Simulation summary

compound & space group & method & remark & top zone-centre optical mode [cm^-1] \\
\hline
MnIn2O4 & Fd-3m & PBE & without LO-TO splitting & 526 \\
Pt$_{2}$NiGe$_{2}$ & Amm2 & MACE-MPA-0 (machine-learned potential) & without LO-TO splitting & 230 \\